At the DFT-LDA level, a 5-layer stack of WS2 in AbA CaC BcB AbA BaB stacking (sites lettered from the bottom, anions in capitals) (remark: not checked against measurements) shows a ⟨φ⟩_2 − ⟨φ⟩_1 (layer averages of the electrostatic potential at the atoms, numbered from the lowest layer) of 91.1 mV, a ⟨φ⟩_3 − ⟨φ⟩_2 (layer averages of the electrostatic potential at the atoms, numbered from the lowest layer) of 78.8 mV, a ⟨φ⟩_4 − ⟨φ⟩_3 (layer averages of the electrostatic potential at the atoms, numbered from the lowest layer) of 77.9 mV and a ⟨φ⟩_5 − ⟨φ⟩_4 (layer averages of the electrostatic potential at the atoms, numbered from the lowest layer) of -12.2 mV.

At the rev-vdW-DF2 level, a 5-layer stack of BN in Ab Ca Ab Ca Ab stacking (sites lettered from the bottom, anions in capitals) (remark: not checked against measurements) shows a ⟨φ⟩_2 − ⟨φ⟩_1 (layer averages of the electrostatic potential at the atoms, numbered from the lowest layer) of -102.9 mV, a ⟨φ⟩_3 − ⟨φ⟩_2 (layer averages of the electrostatic potential at the atoms, numbered from the lowest layer) of 131.7 mV, a ⟨φ⟩_4 − ⟨φ⟩_3 (layer averages of the electrostatic potential at the atoms, numbered from the lowest layer) of -131.7 mV and a ⟨φ⟩_5 − ⟨φ⟩_4 (layer averages of the electrostatic potential at the atoms, numbered from the lowest layer) of 102.9 mV.

According to r2SCAN+rVV10, AbA-BcB-AbA-BcB-stacked 4-layer MoS2 (sites lettered from the bottom, anions in capitals) (remark: not checked against measurements) has a ⟨φ⟩_2 − ⟨φ⟩_1 (layer averages of the electrostatic potential at the atoms, numbered from the lowest layer) of -45.6 mV, a Δne transferred upwards from layer 1 to layer 2 of 1.68 ×10¹² cm⁻², a ⟨φ⟩_3 − ⟨φ⟩_2 (layer averages of the electrostatic potential at the atoms, numbered from the lowest layer) of 54.1 mV, a Δne transferred upwards from layer 2 to layer 3 of -1.80 ×10¹² cm⁻², a ⟨φ⟩_4 − ⟨φ⟩_3 (layer averages of the electrostatic potential at the atoms, numbered from the lowest layer) of -61.5 mV and a Δne transferred upwards from layer 3 to layer 4 of 1.80 ×10¹² cm⁻².

At the optB86b-vdW level, a 5-layer stack of WSe2 in AbA CaC BcB CaC AbA stacking (sites lettered from the bottom, anions in capitals) (remark: not checked against measurements) shows a ⟨φ⟩_2 − ⟨φ⟩_1 (layer averages of the electrostatic potential at the atoms, numbered from the lowest layer) of 58.6 mV, a ⟨φ⟩_3 − ⟨φ⟩_2 (layer averages of the electrostatic potential at the atoms, numbered from the lowest layer) of 49.6 mV, a ⟨φ⟩_4 − ⟨φ⟩_3 (layer averages of the electrostatic potential at the atoms, numbered from the lowest layer) of -49.6 mV and a ⟨φ⟩_5 − ⟨φ⟩_4 (layer averages of the electrostatic potential at the atoms, numbered from the lowest layer) of -58.6 mV.